Al diffusion along the Σ3 (112)[1-10] symmetric tilt grain boundary in fcc Ir
functional: PBEsol
remark: the same calculation in r2SCAN missed its lab check
migration barrier of the pair of substitutional Al and a vacancy on Ir sites (along [1-10]): 1.44 eV
migration barrier of the pair of substitutional Al and a vacancy on Ir sites (along [11-1]): 1.73 eV
migration barrier of the Al interstitial or interstitialcy (along [1-10]): 1.56 eV